LAK on r2SCAN geometries predicts that an O atom (of a hydroxyl; neighbours Ga at 1.85 Å (which has 4 O), In at 2.35 Å (6 O), In at 2.49 Å (6 O); H at 1.013 Å; 1.01 Å from the defect) at interstitial H (charge +1; as a hydroxyl; nearest metals Ga at 2.4 Å, In at 2.8 Å, Ga at 2.8 Å, In at 3.0 Å and Ga at 3.1 Å) in amorphous In-Ga oxide (In:Ga = 1:2) (remark: such values missed their lab check; a learned potential made the glass) has a ¹⁷O quadrupole coupling constant (C_Q) of -4.65 MHz and a η (EFG) of 0.38.
LAK on r2SCAN geometries gives an O atom (bonded to 3 Ga; 2.84 Å from the defect) at an O vacancy with one H 3.2 Å away (charge -1; as H on metal; the missing O was bonded to 3 Ga; the metals nearest to the vacant site are Ga at 1.6 Å, In at 1.8 Å, Ga at 2.1 Å, Ga at 3.1 Å and Ga at 3.4 Å) in a-InGaO (In:Ga = 1:5) (remark: such values missed their lab check; a learned potential made the glass; metals trap two of the electrons, and in HSE06 such forms are almost never as stable as charge +1) a ¹⁷O quadrupole coupling constant (C_Q) of 6.39 MHz.